{"compound": "WCoBa₂S₆", "space_group": "Fm-3m", "system": "at 8 GPa", "method": "PBE", "theoretical band gap [eV]": 0.00}
{"compound": "GePbC₂", "space_group": "P3m1", "method": "PBEsol", "theoretical band gap [eV]": 0.00}